When Au3O4 [P2_1/c] is calculated with r²SCAN, the d ln μ/d ln V of the magnetic moment μ is -2.63 and the bulk modulus B is 77.8 GPa.
When BaAuBi3 [Pmn21] is calculated with r2SCAN+rVV10, the reflectance at a wavelength of 450 nm is 50 %, the reflectance at a wavelength of 550 nm is 55 %, the reflectance at a wavelength of 633 nm is 55 % and the reflectance at a wavelength of 650 nm is 56 %.